First-principles data

r²SCAN predicts that C4H10Br2AuN10 (P-1) (remark: doubtful: it includes the strain energy of another functional's geometry) has an enthalpy of formation of -0.02 eV atom⁻¹.